Computed values

Calculations on a nanosheet of Sb₂S₃ (+1.6% uniaxial strain along a shortest lattice vector, other dimensions held) with BLYP yield a calculated band gap of 0.7 eV. With MACE-MPA-0 (machine-learned potential), we obtain for MgCd2ZnO4 (space group Pm) a modulus of rigidity (Hill average) of 27.99 GPa and an E_Hill of 76.59 GPa.